At the PET-OMat-S (machine-learned potential) level, CaFe2Si2 [I4/mmm] (+2% uniaxial strain along [100]) shows a lowest optical phonon at the zone centre (negative if imaginary) of 188.5 cm⁻¹. According to DFT (PBEsol), AlB3P2Sb2 [Cmm2] (at 3 GPa) has a lowest optical phonon at the zone centre (negative if imaginary) of 94.37 cm⁻¹. At the DFT (r2SCAN) level, BeHg2Zn2Se5 [I-4m2] (-1.2% uniaxial strain along [100]) shows a lowest optical phonon at the zone centre (negative if imaginary) of 21.23 cm⁻¹. At the SOGGA level, HfZr2 [P6/mmm] shows a lowest optical phonon at the zone centre (negative if imaginary) of 92.59 cm⁻¹. According to DFT (PBEsol), trigonal YAu2AgGa2 [#164] has a lowest optical phonon at the zone centre (negative if imaginary) of 57.73 cm⁻¹, a resistivity from phonons at 300 K (in the basal plane) of 26.68 μΩ cm, a resistivity from phonons at 300 K (along c) of 40.60 μΩ cm, an electron-phonon coupling constant λ of 0.901 and an electrons' mean free path at 300 K of 4.263 nm. According to PET-OMat-S (machine-learned potential), orthorhombic InGa5Sb6 [#25] has a lowest optical phonon at the zone centre (negative if imaginary) of 35.60 cm⁻¹, a mean lattice thermal conductivity at 300 K of 10.56 W/(m K) and a mean lattice thermal conductivity at 300 K with a single isotope of each element of 10.67 W/(m K). At the SevenNet-0 (machine-learned potential) level, tetragonal Ba2ZnTe2F2 [#115] shows a lowest optical phonon at the zone centre (negative if imaginary) of 49.10 cm⁻¹. According to PET-OMat-S (machine-learned potential), hexagonal Ta2Ru3VN6 [#187] has a lowest optical phonon at the zone centre (negative if imaginary) of -171.1 cm⁻¹. At the DFT (PBEsol) level, Rh3AsP [I212121] shows a lowest optical phonon at the zone centre (negative if imaginary) of -61.10 cm⁻¹. According to DFT (PBEsol), hexagonal Re3SnGe2 [#191] has a lowest optical phonon at the zone centre (negative if imaginary) of -91.01 cm⁻¹. At the DFT (PBEsol) level, trigonal NaRhS2 [#164] (uniaxial [11-20] strain of -1%) shows a lowest optical phonon at the zone centre (negative if imaginary) of 124.2 cm⁻¹. At the DFT (r2SCAN) level, hexagonal niobium monoselenide (NbSe) [#187] shows a lowest optical phonon at the zone centre (negative if imaginary) of 256.7 cm⁻¹.